First-principles data

[RPBE//rev-vdW-DF2] IrCl3(ads) → IrCl2(ads) + Cl(ads) on Ir(111) at an O precoverage of 9.7 nm⁻², slab cell with a surface area of 1.03 nm² (remark: the layer rearranges into a higher form than its reference, and a lower one may exist; the search may have missed a lower arrangement of the layer): activation barrier from the adsorbed reactant = 0.51 eV, energy of the transition state relative to the gas-phase reactant = -0.34 eV, energy of the transition state less that on the clean surface, both relative to the gas = 2.28 eV
[r2SCAN+rVV10//rev-vdW-DF2] the reaction RhCl3* → RhCl2* + Cl* on Rh(111) precovered with 11.9 H per nm², 1.01 nm² cell (remark: the same calculation in rev-vdW-DF2 missed its lab check on clean surfaces' barriers; the slab's lower magnetic state isn't used): activation barrier from the adsorbed reactant = 0.26 eV, energy of the transition state relative to the gas-phase reactant = -3.80 eV
[optB88-vdW//rev-vdW-DF2] CH3CHCH3(a) → CH3CCH3(a) + H(a) on the Al-terminated (100) face of NiAl (remark: the same calculation in rev-vdW-DF2 missed its lab check): activation barrier from the adsorbed reactant = 1.20 eV
[optB88-vdW//rev-vdW-DF2] elementary step (CH3)3CNH2* → CH3C(CH2)(CH3)NH2* + H* on C6H6-covered Mo(110) with 1.7 preadsorbed C6H6 per nm², slab cell with a surface area of 1.75 nm² (remark: the same calculation in rev-vdW-DF2 missed its lab check on clean surfaces' barriers): activation barrier from the adsorbed reactant = 0.70 eV